- the second intermediate in the aqueous oxidation of the In-P bond of In(OH)2(H2O)-PH2 (a cluster model of InP) by H2O2, 2 further explicit waters, etchant at 1 mol/L, multistep oxidation; at this point: with the bond whole and a new group other than water on the metal after the oxidant has split: ωB97M-V/SMD//B3LYP-D4 In-P WBO (bond to leaving group) 0.68, IAO-derived charge of the indium center 1.38 e, IAO-derived partial atomic charge on the P being displaced 0.86 e